S4 Sc1 Y4 (space group I4/m) by TASK -> DOS within ~0.2 eV of E_F 0.582 states/eV per atom
Ca5ZnPb3 (space group P63/mcm), (11-20) surface, 9.4 Å film by DFT (r2SCAN) -> DOS within ~0.2 eV of E_F 0.661 states/eV per atom
Fe3PtPd2 (space group Pmmm), (110) surface, 8.7 Å film by DFT (PBEsol) -> DOS within ~0.2 eV of E_F 0.888 states/eV per atom, degree of spin polarisation around E_F -66.46 %, largest local spin magnetic moment μ_spin 3.117 μ_B
Ag4 Cu1, slab cut parallel to the (0001) plane, ~11 Å thick ({111} of the parent cubic lattice), outermost Ag replaced by Pd by DFT (LDA) -> DOS within ~0.2 eV of E_F 0.492 states/eV per atom